Computed values

Crystal, Space group, Case, Method, Remark, Substitution energy [eV]
In2ScNaCl6, R3, "substitutional Hg impurity at the In site (site 2 of 2), site fraction 1/8", MACE-MPA-0 (machine-learned potential), -, 0.92
L21 AlRu2Nb, -, "substitutional Sb impurity at the Ru site, site fraction 1/16", r2SCAN, -, 4.66
Li2O (lithium oxide), Fm-3m, "substitutional Sb impurity at the Li site, site fraction 1/16", LDA, doubtful: it includes the strain energy of another functional's geometry, 6.09
Sn2OF5, C2/m, "substitutional Br impurity at the O site, site fraction 1/4", SevenNet-l3i5 (machine-learned potential), -, 3.44
SnGeSi4, I-4m2, "substitutional Bi impurity at the Sn site, site fraction 1/5", r2SCAN, doubtful, 1.21
BaSrS2O8, P-3m1, "N substituting for O (1-fold site), 1 in 24", PBEsol, -, 5.22
A15 V3Ir, Pm-3n, "W substituting for Ir, 1 in 8", HSE06, doubtful: it includes the strain energy of another functional's geometry, 2.44
Hf3TiSe4Te4, P3m1, "Ta substituting for Hf (next to 3 Se and 3 Te), 1 in 9", r2SCAN+D3(BJ), -, 2.12
Ir3InB, R-3m, "Tl substituting for In, 1 in 7", r2SCAN+SOC, doubtful: it includes the strain energy of another functional's geometry, 1.52
zinc metasilicate ilmenite, -, "substitutional Sb impurity at the Si site, site fraction 1/8", HSE06, -, 6.98
Ca6Ge2O, P21/c, "F substituting for O, 1 in 4", r2SCAN+D3(BJ), -, 1.24
TeO2 (tellurium dioxide), C2/c, "substitutional Bi impurity at the Te site, site fraction 1/8", rVV10, -, 0.40